Simulation summary

tetragonal BaTiO3 (P4mm), Mo on Ba's site by r²SCAN (remark: the perfect host is probably unstable at 0 K; the spin is unsure) => local magnetic moment on the Mo atom in charge state +1, within its PAW sphere 2.50 μ_B